Computed values

SrMg2Sb2 [No. 164] by HSE06 -> calculated minimum direct band gap 2.18 eV
MgV3O4 [No. 47] by r2SCAN+U -> calculated minimum direct band gap 2.09 eV
KCoN [Pnma] by r2SCAN -> calculated minimum direct band gap 0.87 eV
InIr3S6 [Pc] by HSE06 -> calculated minimum direct band gap 1.82 eV
LiPbF3 [No. 186] by HSE06 -> calculated minimum direct band gap 6.29 eV
Lu2ThWO8 [No. 82] by HSE06 -> calculated minimum direct band gap 4.39 eV
RbBa4Sb3O [No. 140] by HSE06 -> calculated minimum direct band gap 1.66 eV
Pb3GeO5 [No. 4] by PBE -> calculated minimum direct band gap 2.40 eV
AgSiBO4 [No. 166] by HSE06 -> calculated minimum direct band gap 4.26 eV
Fe2VO5 [C2/c] by r2SCAN+U -> calculated minimum direct band gap 1.12 eV
CsLiSiP2 [No. 119] by HSE06 -> calculated minimum direct band gap 1.32 eV
CsBe2Br2F3 [No. 164] by HSE06 -> calculated minimum direct band gap 6.13 eV, crystal density 2.87 g cm⁻³, energy above the convex hull of competing phases 33 meV/atom
Lu2Te3 [No. 166] by HSE06 -> calculated minimum direct band gap 2.38 eV
BiFeF6 [R-3] by r2SCAN+U -> calculated minimum direct band gap 3.15 eV
KNaHg2Cl6 [Pmn21] by r2SCAN+rVV10 -> calculated minimum direct band gap 3.08 eV
La2MnVO6 [No. 148] by r2SCAN+U -> calculated minimum direct band gap 0.71 eV
Cs2(OH)2·H2O [No. 44] by HSE06 -> calculated minimum direct band gap 5.51 eV
Cu3ScS3 [No. 163] by HSE06 -> calculated minimum direct band gap 2.20 eV [observed: Cu3ScS3 (trigonal, P-3): band gap = 1.86 eV (thermal gap from conductivity)]
Ba3PbO5 [No. 123] by r2SCANh -> calculated minimum direct band gap 2.28 eV, crystal density 6.90 g cm⁻³, energy above the convex hull of competing phases 27 meV/atom
ThSiO4 [No. 88] by HSE06 -> calculated minimum direct band gap 6.88 eV, crystal density 7.50 g cm⁻³ [observed: ThSiO4 (tetragonal, I41/amd): density = 6.7 g/cm³ (298 K)]
Pb(OH)I [No. 156] by HSE06 -> calculated minimum direct band gap 3.55 eV
Ba5Pb11F32 [No. 6] by PBE0 -> calculated minimum direct band gap 6.73 eV, crystal density 7.18 g cm⁻³, energy above the convex hull of competing phases 22 meV/atom
Cs2TlAlF6 [Fm-3m] by HSE06 -> calculated minimum direct band gap 7.05 eV, crystal density 5.32 g cm⁻³, energy above the convex hull of competing phases -14 meV/atom
K2NaLaSb2 [P-4m2] by HSE06 -> calculated minimum direct band gap 1.89 eV